Computed values

The (10-10) surface of delafossite AgCrO2 (R-3m) (5.2 Å film) was studied in optB88-vdW (remark: not the ground state), where its work function φ equals 4.71 eV.

Within DFT (LDA), a (11-20) film of Al2Mg (~7 Å thick ({110} of the parent cubic lattice)) is found to have a work function φ of 3.79 eV.

orthorhombic Ag3Sn (100) (9.8 Å thick) was studied in RPBE, where its work function φ equals 4.26 eV.

Within DFT (r2SCAN), the (001) surface of W2MoSi6 (C222) (19.8 Å film) is found to have a work function φ of 4.16 eV.